With r2SCAN+rVV10, we obtain for AsO2 [No. 2] a highest lattice vibrational frequency of 889 cm⁻¹, a highest Γ-point LO phonon wavenumber of 889 cm⁻¹, a mean phonon frequency of 411 cm⁻¹, a first-moment Debye temperature of 789 K, a largest frequency gap in the phonon band structure of 26 cm⁻¹ and a phonon zero-point energy EZP of 76.5 meV per atom.
Calculations on IrIn2O6 [No. 58] with r²SCAN (remark: may be too low, without LO-TO splitting) yield a highest lattice vibrational frequency of 742 cm⁻¹.
With r²SCAN, we obtain for 6H-BaTcO3 [P63/mmc] a highest lattice vibrational frequency of 740 cm⁻¹, a mean phonon frequency of 312 cm⁻¹, a first-moment Debye temperature of 599 K, a largest frequency gap in the phonon band structure of 34 cm⁻¹, a phonon zero-point energy EZP of 58.0 meV per atom and a specific isochoric heat capacity cv at T = 298 K of 0.355 J/(g K).
With r2SCAN+rVV10, we obtain for GaSCl [No. 31] a highest lattice vibrational frequency of 431 cm⁻¹, a highest Γ-point LO phonon wavenumber of 431 cm⁻¹, a mean phonon frequency of 213 cm⁻¹, a first-moment Debye temperature of 408 K, a largest frequency gap in the phonon band structure of 67 cm⁻¹ and a phonon zero-point energy EZP of 39.6 meV per atom.
With r²SCAN, we obtain for SnSe2O6 [No. 205] a highest lattice vibrational frequency of 876 cm⁻¹, a mean phonon frequency of 376 cm⁻¹, a first-moment Debye temperature of 721 K, a largest frequency gap in the phonon band structure of 121 cm⁻¹, a phonon zero-point energy EZP of 69.9 meV per atom and a specific isochoric heat capacity cv at T = 298 K of 0.446 J/(g K).
With r2SCAN+U+rVV10, we obtain for Sn2CrBaF8 [No. 2] a highest lattice vibrational frequency of 547 cm⁻¹, a highest Γ-point LO phonon wavenumber of 547 cm⁻¹, a mean phonon frequency of 216 cm⁻¹, a first-moment Debye temperature of 414 K, a largest frequency gap in the phonon band structure of 18 cm⁻¹ and a phonon zero-point energy EZP of 40.1 meV per atom.
Calculations on Li8CoO6 [P63cm] with r2SCAN+U yield a highest lattice vibrational frequency of 750 cm⁻¹, a highest Γ-point LO phonon wavenumber of 734 cm⁻¹, a mean phonon frequency of 414 cm⁻¹, a first-moment Debye temperature of 795 K, a largest frequency gap in the phonon band structure of 0 cm⁻¹ and a phonon zero-point energy EZP of 77.1 meV per atom.
With r2SCAN+U, we obtain for ZnCo3F8 [C222] a highest lattice vibrational frequency of 501 cm⁻¹, a highest Γ-point LO phonon wavenumber of 501 cm⁻¹, a mean phonon frequency of 265 cm⁻¹, a first-moment Debye temperature of 508 K, a largest frequency gap in the phonon band structure of 0 cm⁻¹ and a phonon zero-point energy EZP of 49.2 meV per atom.
With r²SCAN, we obtain for InHf3F15 [R-3c] a highest lattice vibrational frequency of 648 cm⁻¹, a mean phonon frequency of 293 cm⁻¹, a first-moment Debye temperature of 562 K, a largest frequency gap in the phonon band structure of 29 cm⁻¹, a phonon zero-point energy EZP of 54.5 meV per atom and a specific isochoric heat capacity cv at T = 298 K of 0.420 J/(g K).
Calculations on TaFeBa2O6 [No. 225] with r2SCAN+U yield a highest lattice vibrational frequency of 792 cm⁻¹, a mean phonon frequency of 299 cm⁻¹, a first-moment Debye temperature of 574 K, a largest frequency gap in the phonon band structure of 107 cm⁻¹, a phonon zero-point energy EZP of 55.6 meV per atom and a specific isochoric heat capacity cv at T = 298 K of 0.337 J/(g K).
Calculations on Pb2SeO4F2 [No. 15] with r²SCAN yield a highest lattice vibrational frequency of 900 cm⁻¹, a highest Γ-point LO phonon wavenumber of 900 cm⁻¹, a mean phonon frequency of 283 cm⁻¹, a first-moment Debye temperature of 543 K, a largest frequency gap in the phonon band structure of 330 cm⁻¹ and a phonon zero-point energy EZP of 52.6 meV per atom.
With r²SCAN, we obtain for RbAuS2O8 [No. 2] a highest lattice vibrational frequency of 1326 cm⁻¹ and a highest Γ-point LO phonon wavenumber of 1325 cm⁻¹.